Simulation summary

Formula & System & Method & Remark & Result \\
\hline
amorphous In-Ga-Zn-O (In:Ga:Zn = 1:3:2) & O atom (neighbours Ga at 1.88 Å (which has 4 O), Zn at 1.97 Å (4 O), In at 2.22 Å (6 O), Ga at 2.26 Å (5 O); 3.1 Å from the defect) at an O vacancy holding two H (charge 0; as two H on metals; the missing O was bonded to 2 Ga and 2 Zn; nearest metals Zn at 1.9 Å, Ga at 2.0 Å, Ga at 2.1 Å, Zn at 2.4 Å and Zn at 3.4 Å) & HSE06 on r²SCAN geometries & such values missed their lab check; a learned potential made the glass & quadrupole coupling C_Q of ¹⁷O -3.42 MHz; field-gradient asymmetry η 0.60 \\
amorphous In-Ga-Zn oxide (In:Ga:Zn = 3:2:1) & O atom (neighbours Ga at 1.79 Å (which has 4 O), Zn at 1.99 Å (5 O), In at 2.17 Å (6 O); 3.92 Å from the defect) at an O vacancy (charge 0; the missing O was bonded to 2 In, 1 Ga and 1 Zn; nearest metals In at 1.7 Å, Ga at 1.8 Å, Zn at 2.2 Å, In at 2.4 Å and In at 3.4 Å) & DFT-r2SCAN & such values missed their lab check; a learned potential made the glass; the sign means little, as η is near 1 & quadrupole coupling C_Q of ¹⁷O 4.17 MHz; field-gradient asymmetry η 0.93 \\
amorphous Ga-Zn oxide (Ga:Zn = 5:1) & O atom (bonded to 3 Ga; 2.00 Å from the defect) at an O vacancy (charge +2; the missing O was bonded to 3 Ga; nearest metals Ga at 2.2 Å, Ga at 2.4 Å, Ga at 2.5 Å, Ga at 2.5 Å and Ga at 2.8 Å) & DFT-r2SCAN & such values missed their lab check; a learned potential made the glass; includes a lasting rearrangement of the glass & quadrupole coupling C_Q of ¹⁷O 5.58 MHz; field-gradient asymmetry η 0.25 \\
amorphous Ga2O3 & O atom (bonded to 3 Ga; 2.66 Å from the defect) (the lower in coupling of 2 such) at an O vacancy holding one H (charge -1; as H on metal; the missing O was bonded to 3 Ga; nearest metals Ga at 1.5 Å, Ga at 1.8 Å, Ga at 2.2 Å, Ga at 3.3 Å and Ga at 3.4 Å) & LAK on r²SCAN geometries & such values missed their lab check; a learned potential made the glass; metals trap two of the electrons & quadrupole coupling C_Q of ¹⁷O 5.75 MHz \\